Computed values

| formula | case | theory | remark | E_a (from the adsorbed state) [eV] | energy of the transition state with respect to the infinitely separated reactants [eV] | reverse activation barrier E_a,r with respect to the adsorbed products [eV] | effective activation barrier E_eff (maximum height of any state above any preceding state, desorption included) [eV] |
|---|---|---|---|---|---|---|---|
| OH-terminated α-cristobalite SiO2(101) with 4.9 OH nm⁻² as single silanols | reaction O-SiCl3* + OH → O-SiCl2(OH)* + Cl (ligand's substitution by a radical; following O-H* + SiCl4 → O-SiCl3* + HCl; the grafted Si is bonded to one O of the surface), A_cell = 1.63 nm² | HSE06-D3(BJ)//r²SCAN+rVV10 | not checked against measurements; a barrierless path may exist; a lower path may exist | 0.11 | 0.03 | 1.20 | 0.31 |